When Ti migration by the vacancy mechanism in Ta2C [P-3m1] (on Ta's site, paired with a vacancy of Ta) is calculated with DFT (r2SCAN), the magnetic moment of Ti (in the lowest state) is 0.26 μB, the relaxation volume (in the lowest state) is -3.3 Å³ and the shortest Ti-C distance (in the lowest state) is 2.15 Å.

When a Hf atom (in C6H18HfN3; bonded to 3 N, and to 2 O of the surface) of the adsorbed product of the step Hf(NMe2)4 → Hf(NMe2)3* + NMe2* on W(110), with half a layer of O in threefold hollows (2×1) (coverage 0.88 per nm²) is calculated with r2SCAN ΔSCF on r2SCAN+rVV10 geometries (remark: its lab check passed, but had no case like this; its calibration, in a metal, may not carry over; the product may have lower forms; less sure for a transition metal in a compound), the core-level Hf 4f7/2 binding energy (from the Fermi level, calibrated to one measured line) is 15.62 eV.

We ran PBE0-D3(BJ)/SMD//B3LYP-D4 on the oxidation of the Si-Ge bond in the SiGe cluster model Si(GeH3)(SiH3)(OH)-GeH3 by aqueous peracetic acid (stepwise oxidative pathway, 1 M etchant, 3 added explicit waters) (remark: this method missed its lab check) and found that its Gibbs energy of the reactant complex relative to the separated reactants (25 °C) is 15.5 kJ/mol, its Gibbs energy of the first transition state relative to the separated reactants (Si-O forms and 2 H transfers, 25 °C) is 73.9 kJ/mol, its Gibbs energy of the intermediate relative to the separated reactants (adduct, 25 °C) is 72.3 kJ/mol and its Gibbs energy of the second transition state relative to the separated reactants (Ge-O forms, Si-Ge breaks and O-O breaks, 25 °C) is 78.0 kJ/mol.

When an O atom (bonded to 4 Hf at 2.15 to 2.27 Å; 2.5 Å from the defect's centre; 1.3 Å into the amorphous HfO2 from the SiO2/HfO2 interface nearest the channel's upper face) at an O vacancy (charge 0; 1.0 Å into the amorphous SiO2 from the SiO2/HfO2 interface nearest the channel's upper face) in a stack of HfO2/SiO2 on Si(110) is calculated with r2SCAN ΔSCF on HSE06 geometries (remark: atoms' shifts narrowly missed their lab check; one small model of the interface; includes this model's interface dipole), the core-level O 1s binding-energy shift (relative to the mean line inside the amorphous SiO2 on the channel's upper face without the defect) is -1.19 eV.

When silicon-site osmium in 4H-silicon carbide (4H polytype, charge -1, spin 1/2, on the hexagonal site of Si, about Cs symmetry, nucleus: C with 3 Si at 1.83 to 1.84 Å and 1 Os at 2.06 Å, 2.06 Å from the atom with the most spin) is calculated with hybrid DFT (HSE06), the isotropic ¹³C hyperfine coupling a is 5.71 MHz, the axial ¹³C hyperfine coupling b (A∥ = a + 2b) is 4.76 MHz, the net spin on the atom (in its Voronoi cell) is 0.057 electrons, the net s spin on the atom (in its PAW sphere) is 0.001 electrons and the net p spin on the atom (in its PAW sphere) is 0.019 electrons.

When a regular Si–Si bond near the relaxed Si0.25Ge0.75(001)/SiO2 interface (0.7 Å into the Si0.25Ge0.75 from interface 2, total charge 0, reaction: Si-Si + NH3 → Si-NH2 + H-Si) is calculated with DFT (r2SCAN) (remark: one path at one site in one model; an end point may not be fully relaxed; the path dips below its start; not checked against measurements), the energy of the initial state relative to the neutral site alone and NH3 in the gas is 0.49 eV.

We ran r2SCAN on HSE06 geometries on aluminum-site calcium in wurtzite aluminum nitride (charge 0, spin 1/2, about Cs symmetry, nucleus: N with 3 Al at 1.90 to 1.94 Å and 1 Ca at 2.22 Å, with the most spin) (remark: in a test radical the isotropic part was over 25% off the all-electron value) and found that its isotropic ¹⁴N hyperfine coupling a is 41.3 MHz and its axial ¹⁴N hyperfine coupling b (A∥ = a + 2b) is 33.0 MHz.

We ran RPBE on nickel at the Σ13 (31-40)[0001] symmetric tilt boundary of hexagonal close-packed Ru (0.83 nm² per solute atom) (remark: only its sign in r2SCAN was checked against measurements; the host has moments that may be an artifact) and found that its Rice-Wang change in the work of separation per solute atom (negative if embrittling) (solute left where the cleavage finds it) is -0.14 eV.

When an ordered monolayer of the thiol C4H10S (R-SH → RS* + ½ H2, R = butyl) on clean copper (110) surface (packing density 3.72 molecules/nm², 1 per supercell) is calculated with BEEF-vdW on rev-vdW-DF2 geometries (remark: this kind of calculation missed its lab check; without the metal adatoms that real thiolates bind; such changes were mostly too negative; a thicker slab binds a little more weakly), the change in work function on coating is -0.64 eV.

When the band of the scissor of NH2 bonded to two Rh (2 modes per cell) at the reacting site after the step N2H4 → NH2* + NH2* (N2H4 dissociates at its N-N bond) on bare Rh(111) (1.0 nm² cell) is calculated with r2SCAN+rVV10 (remark: such values missed their lab check in r2SCAN+rVV10; the product may have lower forms), the harmonic wavenumber (intensity-weighted mean) is 1522 cm-1 and the harmonic wavenumber with D in place of H is 1123 cm-1.

We ran optB88-vdW on rev-vdW-DF2 geometries on an ordered monolayer of the sulfonic acid C8H18O3S (R-SO3H → RSO3* + H*, R = octyl, H* on a surface anion) on bare tetragonal SrTiO3(001), TiO2-ended (remark: this kind of calculation missed its lab check) and found that its packing density with the lowest energy per molecule (out of 2.2, 3.3 and 4.95) is 3.30 molecules/nm².

We ran r2SCAN+rVV10//rev-vdW-DF2 on the reaction Co(tmeda)Cl2* → Co(CH3N(CH3)CH2CHN(CH3)CH3)Cl2* + H* on Si-terminated CoSi2(111) precovered with 6.1 I per nm² (1.49 nm² cell, tmeda: tetramethylethylenediamine) (remark: the same calculation in rev-vdW-DF2 missed its lab check on clean surfaces' barriers; an adsorbed state may be short-lived; the barrier may be too high, as the path starts above the reactants' lowest state; the layer rearranges into a higher form than its reference, and a lower one may exist; the search may have missed a lower arrangement of the layer) and found that its activation barrier from the adsorbed reactant is 2.23 eV.

When the [Sr(C2H4NO2)(OH)(H2O)6] species in an aqueous medium (distorted dodecahedral, singlet, ligand bound by 1 carboxyl O; ligand, in any protonation state: glycinate) is calculated with ωB97M-V/SMD//B3LYP-D4 with no outer waters, the HOMO energy is -9.694 eV, the LUMO energy (may be a diffuse state) is 0.464 eV, the continuum solvation energy is -162.3 kJ/mol and the dipole moment is 9.78 D.

We ran r2SCAN+rVV10 with HSE06 band edges on arsenic-site calcium in arsenic triselenide (As2Se3) [C2/m] (4i Wyckoff site, 6 Se neighbours, mean distance 2.68 Å) (remark: a further charge may be stable; this method missed its lab check) and found that its highest stable charge is 0.00 e and its lowest stable charge is -1 e.

When Ta,N-codoped polar orthorhombic ZrO2 (Pca2₁) with Ta on 6.25% of cation sites and N on 3.12% of anion sites (zero stress, single Zr30Ta2O62N2 SQS, homogeneous polarization switching via the tetragonal phase) is calculated with r2SCAN+rVV10, the mean travel of the anions relative to the cations is 0.568 Å and the effective charge of an anion over its travel is -1.97 e.

When a Ga atom (neighbours O at 1.81, 1.82, 1.83 and 2.00 Å; nearest metal In at 2.96 Å; 2.51 Å from the defect) at interstitial H (charge +1; as a hydroxyl; nearest metals Zn at 2.3 Å, Ga at 2.5 Å, Ga at 2.6 Å, In at 2.6 Å and In at 2.9 Å) in amorphous In-Ga-Zn oxide (In:Ga:Zn = 2:1:3) is calculated with DFT (r2SCAN) (remark: such values missed their lab check; a learned potential made the glass), the quadrupole coupling C_Q of ⁷¹Ga is 26.9 MHz and the field-gradient asymmetry η is 0.27.

When the reaction Al(dmap)Cl* → Al(dmap)* + Cl* on Al/Cu-terminated η2-CuAl(001) (axes b < c < a) (dmap: 1-dimethylamino-2-propoxide) is calculated with harmonic transition-state theory on optB88-vdW//rev-vdW-DF2 (remark: the same calculation in rev-vdW-DF2 missed its lab check on barriers; the saddle has no imaginary mode on a rigid slab), the log10 of the forward rate constant in s⁻¹ (200 °C) is 7.7, the log10 of the forward rate constant in s⁻¹ (300 °C) is 8.5, the log10 of the forward rate constant in s⁻¹ (400 °C) is 9.1 and the log10 of the backward rate constant in s⁻¹ (300 °C, per site at unit coverages) is 9.6.

When oxygen-site nitrogen adjacent to aluminum-site yttrium in alpha-alumina [R-3c] (charge 0, spin 1/2, about C1 symmetry, nucleus: N with 3 Al at 1.88 to 1.99 Å and 1 Y at 2.31 Å, part of the defect and with the most spin) is calculated with hybrid DFT (HSE06), the net p spin on the atom (in its PAW sphere) is 0.533 electrons.

We ran HSE06 (relaxed in HSE06) on interstitial H in amorphous In2O3 (180-atom sample no. 7, Fermi level at the conduction band minimum, against ½H2) (remark: a learned potential made the glass; the activation energy is too high, to judge by measurements) and found that its lowest formation energy plus long-range migration barrier (charge +1) is -0.28 eV.

We ran HISS on amorphous indium gallium oxide (1:2 In:Ga) with one O replaced by Cl (O site, first-shell Ga at 1.88, 1.94, 2.03 and 2.07 Å in the undefected cell) (remark: a learned potential made the glass; not checked against measurements; one site in one model; includes a lasting rearrangement of the glass) and found that its reaction energy of filling the O vacancy (negative if favourable) (from ½Cl2, charge 0 when empty and +1 when filled, Fermi level at the conduction band minimum) is -0.48 eV and its reaction energy of filling the O vacancy (negative if favourable) (from ½Cl2, charge +2 when empty and +1 when filled, Fermi level at the conduction band minimum) is -1.29 eV.

When amorphous gallium zinc oxide (1:2 Ga:Zn) with one O replaced by N (on O site, pre-defect bond distances to Ga/Zn/Zn = 1.77/1.90/1.96 Å, EC − EF = 0, w.r.t. ½N2 and ½O2) is calculated with HISS (remark: a learned potential made the glass; not checked against measurements, and a related check on crystals missed; a single hole may be bound too weakly; one site in one model), the formation energy (charge 0) is 4.68 eV.

When antisite gallium on the antimony sublattice in zinc-blende gallium antimonide (ground-state structure at each charge state q) is calculated with DD-r2SCAN (remark: not checked against measurements), the transition level above valence band (-1/-2) is 0.19 eV, the pressure coefficient of the transition level's height above the valence band (-1/-2) is 4 meV/GPa and the pressure coefficient of the transition level's depth below the conduction band (-1/-2) is 141 meV/GPa.

When the band of the bend of CH bonded to two C and Ru (mixed with the Si-O stretch of OH bonded to Ru and Si; the 5th highest in wavenumber of 5 such; 6 modes per cell) at the reacting site before the step O-Ru(C5H5)* + H2O + H2O → O-Ru(OH)* + CpH + H2O (earlier: RuCp2 binds at O-H and loses Cp as CpH) on SiO2(101) (α-cristobalite, 4.9 single silanols/nm²) (lateral cell size 1.6 nm²) is calculated with DFT-PBEsol (remark: such values missed their lab check in r2SCAN+rVV10), the harmonic wavenumber (intensity-weighted mean) is 819 cm-1.

We ran r2SCAN+rVV10 on the 180° domain wall on (010) in polar orthorhombic (Pca21) HfO2 (wall of local Pbca symmetry, tetragonal pattern inverted, polar layers in registry, transverse strain -1.5% (a) and 0% (b)) and found that its mean bond length of Hf (at the moving wall's transition state) is 2.162 Å.

We ran DFT (r2SCAN) on an O atom (bonded to 1 Ga and 3 Zn; 3.32 Å from the defect) at an O vacancy holding one H (charge -1; as H on metal; the missing O was bonded to 2 Ga and 1 Zn; nearest metals Zn at 1.7 Å, Ga at 1.9 Å, Zn at 2.5 Å, Zn at 3.0 Å and Ga at 3.1 Å) in amorphous Ga-Zn oxide (Ga:Zn = 1:1) (remark: such values missed their lab check; a learned potential made the glass; metals trap two of the electrons; includes a lasting rearrangement of the glass) and found that its quadrupole coupling C_Q of ¹⁷O is 3.31 MHz and its field-gradient asymmetry η is 0.83.

We ran ωB97M-V/SMD//B3LYP-D4 on Si-C bond cleavage of the SiF3-C6H5 cluster by the HF2⁻ anion in aqueous solution (pristine or plasma-exposed low-k film model) (3 additional explicit H₂O, etchant at 1 mol L⁻¹, associative reaction path) (remark: this method missed its lab check; the change with temperature is unreliable) and found that its Gibbs energy barrier at 80 °C (largest rise from the reactants or any minimum reached first) is 86.4 kJ/mol and its log10 of the Eyring rate per bond in s⁻¹ (80 °C, 1 mol/L of etchant) is 0.1.

When the Sn impurity in a Σ7 [-111](321) symmetric tilt boundary of FCC Ir (substitutional solute on the Ir site, 1.21 atoms nm⁻²) is calculated with LAK + Landauer transport (remark: the same calculation in r2SCAN missed its lab check on pure metals' clean boundaries; may not be converged), the specific resistance added to the clean boundary's is -0.003 fΩ m², the specific resistance is 0.813 fΩ m², the mean electron reflection probability is 61.6 % and the Landauer conductance per area is 0.7571 ×10¹⁵ S/m².

We ran hybrid DFT (HSE06) on an interface-adjacent O interstitial in the SiO2/GaN(1-100) heterostructure (at a depth of 0.7 Å in amorphous SiO2 from interface 1, first shell of 2 Ga + 1 Si for defect charge +2 and 1 Ga + 1 Si for -2) (remark: one site in one model; this method missed its lab check) and found that its isotropic N-14 hyperfine coupling of the atom with the most spin (charge state -1) is 36.5 MHz.

When a surface Si atom (bonded to O and 2 Si, and to O of the adsorbate; 1.4 Å below the adsorbate-free surface's top heavy atom) beside reacted MoO2Cl2 (split into Cl2MoO (on O) and O (on Si)) on Si(111) surface with each topmost Si atom capped by one OH (surface coverage 0.87 nm⁻²) is calculated with PBEsol ΔSCF on r2SCAN+rVV10 geometries (remark: its lab check passed, but had no case like this; an idealized termination; other products may be lower), the core-level Si 2p3/2 binding energy (from the vacuum level of the adsorbate-free surface, calibrated to one measured line) is 105.06 eV and the core-level Si 2p3/2 binding-energy shift (relative to the substrate's own line) is 1.31 eV.

We ran optB88-vdW//rev-vdW-DF2 on the reaction Ti(HCl)CpNCl* → TiCpNCl* + HCl* on N/Ti-terminated TiN(100) (remark: the same calculation in rev-vdW-DF2 missed its lab check; no saddle was found on the path; a reactant or product has no intact minimum) and found that its energy of the proposed path's top above the adsorbed reactant is 0.21 eV.

We ran ωB97X-D3(BJ) on the gas-phase TS connecting the reactants Al(CH3)3 and HOSiH2OSiH2OH with the products Al(OSiH2OSiH2OH)(CH3)2 and CH4 (singlet path; path: direct proton transfer from the second OH; second reactant: a molecular model of a pair of neighbouring silanols; surface modeled: silica) and found that its magnitude of the imaginary frequency is 1170 cm-1, its Al-H distance (additional bond between the two reactants) is 1.82 Å, its Al-H Mayer bond order (additional bond between the two reactants) is 0.15, its C-H distance (additional bond between the two reactants) is 1.53 Å, its C-H Mayer bond order (additional bond between the two reactants) is 0.35 and its total Hirshfeld charge on the first reactant's atoms is 0.00 e.

We ran DFT (r2SCAN) on an N dangling bond plus added H (two Si back-bonds) near the Si3N4/Al0.25Ga0.75N polar-face interfaces (amorphous Si3N4 on Al0.25Ga0.75N(0001) (metal polarity), interface 1, 5.4 Å into the Si3N4) (remark: one site in one model; a lower structure may be missing; not checked against measurements) and found that its passivation reaction energy (negative if exothermic) exchanging atoms with H2 molecules (Fermi level at mid-gap of Al0.25Ga0.75N) is -2.30 eV.